Task: estimate the r²SCAN result for La₈CoRh₂Ir (space group P2/m).
Answer: DOS at the Fermi level (SOC included) 0.81 per eV per atom and cohesive energy per atom with spin-orbit coupling (SOC) 4.81 eV atom⁻¹